Within HSE06, a (10-11)-oriented surface of Ir2Sc4Si (R-3m) (15.4 Å thick) is found to have a theoretical electronic band gap of 0.00 eV.
Within HSE06, the (001) surface of Au6Ag5Cu (Immm) (18.2 Å film) is found to have a theoretical electronic band gap of 0.00 eV.
Within SOGGA, the (110) surface of BaCaZn (P4/mmm) (5.5 Å film) is found to have a theoretical electronic band gap of 0.00 eV.
Within rSCAN, Ga4PBi3 (P-43m) is found to have a theoretical electronic band gap of 0.00 eV.
Within DD-r2SCANH, SrAs2S4 (P1) is found to have a theoretical electronic band gap of 2.47 eV.
Within HISS, In3Hg2Ag3Se8 (P-4) is found to have a theoretical electronic band gap of 1.03 eV.
Within mBEEF, a sheet of Hf2Se3Te (Pm) (2 layers) is found to have a theoretical electronic band gap of 0.24 eV.
Within HISS, AuTi6As2 (P-62m) is found to have a theoretical electronic band gap of 0.00 eV.
Within PBEsol, a (10-10)-oriented surface of 211 MAX phase AlHf2C (14.0 Å thick) is found to have a theoretical electronic band gap of 0.00 eV.
Within r2SCAN, BaCuCrTeS2 (P21/m) is found to have a theoretical electronic band gap of 0.47 eV.
The (100) surface of HfNb2VC4 (I4/mmm) (4.4 Å film) was studied in HSE06, where its theoretical electronic band gap equals 0.00 eV.
Within HSE06, a (100)-oriented surface of SnGaIr2Ba (P4/nmm) (6.6 Å thick) is found to have a theoretical electronic band gap of 0.00 eV.